Calculated properties

GaAl4As5 (space group R3m) by DFT-HSE06 => calculated least direct gap 2.10 eV, calculated band gap with spin-orbit coupling 1.95 eV, energy above competing phases 4 meV/atom